According to RPBE on r2SCAN geometries, Sb at an Ir site in a-Ir₄₅Ta₅₅ (mean of the per-site values) (remark: not checked against measurements; a learned potential made the glass; only 2 sites gave a value; sites were chosen for an easy hop of the host's atom) has an impurity–vacancy binding energy with a neighboring V_Ir (positive values mean attraction) of 0.30 eV and an activation barrier for a jump into an adjacent vacant Ir site of 0.33 eV.
At the r2SCAN molecular dynamics level, a recoil event initiated on the gallium sublattice of ordered In₀.₅Ga₀.₅As (ZB with CuAu ordering, 4 As nearest neighbours, 144-atom cell, 0 K, PKA direction ~3° off [100], 51° off the nearest-neighbour bond, straight-line miss distance 1.9 Å at the As atom 4.5 Å ahead) (remark: not checked against measurements; from the kinematics of one head-on collision with a free atom) shows a threshold Xe ion energy for any lasting displacement damage of 18.1 eV and a minimum electron kinetic energy to reach the recoil threshold for any residual lattice damage of 380 keV.
According to r2SCAN+rVV10, a free-standing (-111) slab of monoclinic (P21/c) Hf₀.₅Zr₀.₅O₂ with 6 cation layers (Hf and Zr in alternate planes, 2×1 cell, bare, doped with 2 La for Hf and 1 O vacancy per 88 Å² cell, dopants in the second cation layer) (remark: this method missed its lab check) has a dopant segregation energy (mid-film reference, negative when segregation is favored) of -0.098 eV per La.
According to r2SCAN+rVV10//rev-vdW-DF2, H* on Si-terminated IrSi(011) (b < a < c) pre-covered with 5.1 Cl nm⁻² (supercell area of 1.57 nm²) (remark: the same calculation in rev-vdW-DF2 missed its lab check on clean surfaces) has a formation energy with H₂(g) as the reference state of -0.76 eV and a change in adsorption energy relative to the clean surface (positive = weaker binding) of -0.24 eV.
According to DD-RSH-CAM, Pb on Zr's site in monoclinic ZrO2 (P21/c) (remark: a further charge may be stable) has a most positive stable charge state of 0.00 e and a lowest stable defect charge state of -2 e.
According to ωB97M-V//ωB97X-D3(BJ), gaseous RhCp(NCMe) (name: (acetonitrile)(cyclopentadienyl)rhodium) has a triplet energy relative to the singlet (without ZPE) of 0.37 eV.
According to TASK, a regular C-C bond with added F in interface model 4 of SiO₂ on the polar faces of 4H-SiC (distance from interface 1 1.1 Å, within 4H-SiC, (0001) Si-face in contact with SiO₂) (remark: one site in one model; a metastable level in HSE06; the passivant doesn't stay bonded at the defect; the defect moves or rebonds away from this site; the same calculation in HSE06 missed its lab check) has a (+1/0) charge transition level above the VBM of 4H-SiC of 1.27 eV.
According to PBE0-D3(BJ)/SMD//B3LYP-D4, the aqueous cleavage of the Ge-S bond of Ge(OH)3-SGeH3 (a cluster model of sulfur-passivated germanium) by HF (extra explicit waters: 3, etchant: 1 M, mechanism: associative) (remark: this method missed its lab check) has a ΔG of the reactant complex vs. separated reactants (25 °C) of 13.6 kJ mol⁻¹, a G_rel of the Ge–F bond-forming, H-transfer transition state TS1 (25 °C, zero at separated reactants) of 45.4 kJ mol⁻¹, a G(first intermediate, adduct) − G(separated reactants) at 25 °C of 28.5 kJ mol⁻¹, a free energy of the hydrogen-transfer transition state TS2 with respect to the isolated reactants at 25 °C of 67.3 kJ mol⁻¹ and a relative free energy at 25 °C of the adduct formed as the second intermediate, with the sum of the isolated reactants set to zero of 64.6 kJ mol⁻¹.
At the ωB97M-V//ωB97X-D3(BJ) level, the gas-phase dissociation RuH(iPr-amd)(CO)2⁻ → Ru(iPr-amd)(CO)2⁻ + H (iPr-amd: N,N'-diisopropylacetamidinato) (remark: not checked against measurements) shows a dissociation energy at 0 K of 1.99 eV.
According to RPBE-D3//r2SCAN+rVV10, RuO₄ on clean β-Si₃N₄(0001) (non-dissociative adsorption, θ = 0.67 nm⁻²) (remark: not checked against measurements; not fully relaxed; the surface is metastable, as it has a lower form) has an adsorption energy E_ads (negative = exothermic) of -5.06 eV.
At the r2SCAN on HSE06 geometries level, the carbon-tantalum pair (C_O–Ta_Hf) in m-HfO₂ (charge +2, spin 1/2, on the O site with 3 Hf at a mean 2.08 Å, about C1 symmetry, nucleus: O with 1 C at 1.44 Å, 1 Ta at 2.19 Å and 2 Hf at 2.22 to 2.23 Å, 1.44 Å from the atom with the most spin) (remark: in a test radical the isotropic part was over 25% off the all-electron value) shows an isotropic ¹⁷O HFCC of -20.5 MHz and an electron–nuclear dipolar coupling constant T for ¹⁷O (A∥ = A_iso + 2T) of -11.3 MHz.
According to DFT-PBEsol, ZrO₂:Zn (Pca2₁, 3.12% cation-site substitution, 1.56% of O sites vacant for charge balance) ((111) thin film, in-plane biaxial strain -2%, one Zr₃₁ZnO₆₃ quasirandom supercell, homogeneous ferroelectric switching with the path passing through the tetragonal polymorph) (remark: the same calculation in r2SCAN+rVV10 missed its lab check; real films switch at far lower fields) has an Ec (intrinsic, max. path slope, forward) of 7.3 MV/cm and an intrinsic Ec from the steepest slope of the path (backward) of 5.4 MV/cm.
According to DFT-r2SCAN, an In atom (bonded to 6 O; to 5 O without the defect; 3.20 Å from the defect) at an O vacancy (charge +2; the missing O was bonded to 2 In and 1 Ga; nearest metals Ga at 2.0 Å, In at 2.1 Å, In at 2.5 Å, In at 3.0 Å and In at 3.2 Å) in In-Ga-O in the amorphous phase (In:Ga at. ratio 1:2) (remark: such values missed their lab check, which had only other elements; a learned potential made the glass) has a ¹¹⁵In C_Q of 179 MHz and a quadrupole asymmetry parameter η of 0.54.
At the DFT-r2SCAN level, Ag on Zr's site in ZrSiO4 (I41/amd) (remark: this charge state isn't settled) shows a shortest Ag–O separation, defect charge +1 of 2.03 Å, a Δr(Ag) from the lattice site, q = +1 of 0.30 Å, a shortest Ag–O separation, defect charge 0 of 2.03 Å, a Δr(Ag) from the lattice site, q = 0 of 0.31 Å, a shortest Ag–O separation, defect charge -1 of 2.13 Å and a Δr(Ag) from the lattice site, q = -1 of 0.28 Å.
At the DD-PBE0 on HSE06 geometries level, the gallium-lithium pair (Ga_Al–Li_Al) in 2H-AlN (charge +1, spin 3/2, about Cs symmetry, nucleus: Ga with 4 N at 1.92 to 1.96 Å, part of the defect, 3.8 Å from the atom with the most spin) shows a ⁶⁹Ga quadrupolar coupling constant CQ of 19.2 MHz and a N↑ − N↓ in the atom's Voronoi cell of -0.001 electrons.
According to r2SCAN+rVV10 with HSE06 band edges + a hydrogenic model with r2SCAN's band mass, Zn on Ga's site in GaAlSb2 (P-4m2) (an ordered alloy) (remark: spin-orbit coupling matters here, and is left out; this method missed its lab check) has a (0/−) defect level above the top of the valence band of 0.02 eV and a (0/−) defect level below the bottom of the conduction band of 1.07 eV.
According to r2SCAN-D4//ωB97X-D3(BJ), Al(N(CH₃)₂)3(g) + PH₃(g) → Al(N(CH₃)₂)2(PH₂)(g) + HN(CH₃)₂(g) (remark: the same calculation in ωB97M-V missed its lab check on activation energies) has an activation enthalpy at 298 K relative to the separated reactants on the singlet surface of 42.4 kJ mol⁻¹.
At the r2SCAN+rVV10 level, a Cl atom (in AlCl2; bonded to Al; one of 2 alike) of reacted AlCl3 (split into AlCl2 (on O) and CH3Cl (with CH3 from the slab, with no bond to the surface)) on α-cristobalite-type SiO₂(101) with a surface OCH₃ concentration of 4.9 × 10¹⁸ m⁻² (θ = 0.61 nm⁻²) (remark: other products may be lower) shows a bonded Cl–Al distance of 2.11 Å and a height above the topmost non-hydrogen atom of the adsorbate-free surface of 0.7 Å.
According to TASK on r2SCAN geometries, F-43m ZnSe containing 6.9×10²⁰ cm⁻³ of Na_Zn defects (3.12% of Zn sites) (neutral dopants in a periodic supercell, undoped r2SCAN lattice parameters, without SOC) (remark: the same calculation in HSE06 missed its lab check) has a shift of the absorption onset to higher energy on adding as many holes to the rigid bands of the undoped host of 0.273 eV, a conductivity effective mass of the undoped host with the same number of holes in the rigid-band model of 0.694 m_e and an unscreened plasma energy of the undoped host in the rigid-band approximation at the same hole concentration of 1.17 eV.
At the rev-vdW-DF2 level, the reaction Co(CO)3(NO)* → Co(CO)3* + NO* on Al/Co-terminated CoAl(110) precovered with 3.3 C2H5 per nm² (0.91 nm² cell) (remark: the barrier may be too high, as the path starts above the reactants' lowest state; the program warned about an electronic state) shows a Co–N distance in the transition state, breaking bond of 2.48 Å, a magnitude of the TS imaginary frequency with the slab atoms held fixed of 264 cm^-1, a net adsorbate charge at the transition state from Bader analysis of -1.47 e and a zero-point energy correction to the forward activation energy of -0.01 eV.
At the r2SCAN+rVV10 level, a single Ni adatom at a close-packed step of Cu(100) shows an adatom energy at the step bottom relative to the terrace of -0.506 eV.
At the DFT-r2SCAN level, a gold-for-titanium substitution (Au_Ti) in antiferrodistortive TiSrO₃ (total spin moment of 0 μB in the -1 charge state and 1 μB in the -2 charge state) (remark: one charge is never the lowest (negative U); depends on the cell's size; may include a distortion of the host itself) shows a generalised configuration coordinate offset ΔQ between the -1 and -2 charge states of 3.14 amu^½ Å and a peak atomic displacement for the -1/-2 charge-state pair of 0.38 Å.
According to binary-encounter-Bethe (BEB) theory on G0W0 levels//ωB97X-D3(BJ), gaseous GeClI (name: chloroiodogermylene) (remark: this method missed its lab check) has a peak electron-impact total ionization cross section (TICS) of 12.9 Å².
According to r2SCAN+rVV10, the reaction Ga-O + NH3 → Ga-NH2 + H-O of one molecule with one Ga-O bond in a-InGaZnO₄ (at a representative 1.84 Å Ga–O bond, with the attacked Ga coordinated by 4 O, and the leaving O by 2 Ga and 1 Zn at 118° and 122° to that bond) (remark: barely checked against measurements; a learned potential made the glass; other bonds change too; probably about 0.2 eV too low, to judge by coupled cluster on molecules; the search is unsure in glasses with a metal; includes the molecule's move from another atom, where it may react more easily; the attacked bond doesn't fully break) has an activation energy Ea from the lowest-energy pre-reaction state at the bond of 1.80 eV.
At the ωB97M-V//ωB97X-D3(BJ) level, the reactant complex of the gas-phase protolysis MoHCp(CO)3 + HCOOH → Mo(HCOO)Cp(CO)3 + H2 (total electron spin 0) (remark: not checked against measurements) shows an enthalpy minus the summed enthalpies of the isolated reactants, all at 298 K of -21.1 kJ mol⁻¹.
According to DFT-r2SCAN, CdTe (F-43m) (biaxial tension, εxx = εyy, σzz = 0, z ⊥ (100)) (remark: past the first instability in r2SCAN) has a volume strain εV at 20% in-plane biaxial strain of 1.6 %, a volume strain εV at 22% in-plane biaxial strain of 1.6 %, a volume strain εV at 24% in-plane biaxial strain of 1.2 %, a volume strain εV at 25% in-plane biaxial strain of -0.2 % and a volume strain εV at 26% in-plane biaxial strain of -1.8 %.
According to rev-vdW-DF2 with HSE06 band edges, Pt on Sc's site in ScAl7N8 (Cm) (an ordered alloy, with the pure elements as reservoirs) (remark: not checked against measurements) has an E_form (EF at midgap) of 7.53 eV and an energetically most favorable charge state, Fermi level halfway between VBM and CBM of 0.00 e.
At the r2SCAN on HSE06 geometries level, a silver-for-germanium substitution (Ag_Ge) in rutile GeO₂ (charge 0, spin 1/2, about D2h symmetry) shows a total silver spin population of 0.41 electrons, a total germanium spin population of 0.01 electrons and a total oxygen spin population of 0.58 electrons.
According to RPBE on rescaled rev-vdW-DF2 geometries, substitutional Ir on the Si site 0.5 Å below the Si/Ti-terminated C54-TiSi₂(131) surface (axis convention a < b < c, Ir relaxes away from the substitutional site) (remark: the same calculation in rev-vdW-DF2 missed its lab check on pure metals; metastable, as a structure with a displaced host atom lies lower) has a substitution energy E_sub (Ir on the Si site, elemental solid reference states) of -0.31 eV and a solute segregation energy (zero at the corresponding site 4.6 Å deep, negative where this site is more stable) of -1.22 eV.
According to DFT-r2SCAN, an extra O atom in amorphous TaB2 (in one cell, at the most stable site, with nearby atoms B 1.48, Ta 2.08, Ta 2.14, Ta 2.19 Å away) (remark: a learned potential made the glass) has a lowest of the three O vibrational frequencies with host atoms fixed of 404 cm^-1, a second-highest of the three vibrational frequencies of O in the frozen host of 574 cm^-1 and a frequency of the highest of three localized O vibrations with the host held fixed of 655 cm^-1.
According to RPBE, diffusion of the interstitial N along the coincidence interface of Si-terminated NiSi2(111) with Si-terminated 3C-SiC(111) (matched at 9:13 surface cells, rotated by 13.9°, SiC strained by 2.9% and 2.9%) (remark: the same calculation in r2SCAN missed its lab check; an idealized interface) has an E_seg relative to the same defect in bulk NiSi₂ (negative = bound) of -1.83 eV.
According to r2SCAN on HSE06 geometries, the arsenic-magnesium pair (As_C–Mg_C) in C (Fd-3m) (charge 0, spin 1/2, about C3v symmetry, nucleus: C with 4 C at 1.54 to 1.57 Å, 3.4 Å from the atom with the most spin, mean of 3 alike) (remark: in a test radical the isotropic part was over 25% off the all-electron value) has an isotropic HFCC for ¹³C of 11.4 MHz and a b(¹³C) (where A∥ = a + 2b) of 0.69 MHz.